Simulation summary

tetragonal moly disilicide (space group I4/mmm, tetragonal), random substitution of silicon by germanium, 5.8 defects per 100 lattice sites, i.e. 9% of the Si sublattice by DFT (PBEsol) → d_min(Ge–Ge) 2.64 Å, closest Ge···Mo contact 2.59 Å, closest Ge···Si contact 2.60 Å, d_min(Mo–Mo) 3.17 Å, closest Mo···Si contact 2.55 Å, d_min(Si–Si) 2.56 Å
NiSi (space group Pnma), randomly placed Ge atoms on Si sites, 3.1 per 100 lattice sites, or 6% of the Si sites by DFT (PBEsol) → d_min(Ge–Ge) 2.75 Å, closest Ge···Si contact 2.67 Å, closest Ge···Ni contact 2.30 Å, d_min(Si–Si) 2.63 Å, closest Si···Ni contact 2.24 Å, d_min(Ni–Ni) 2.60 Å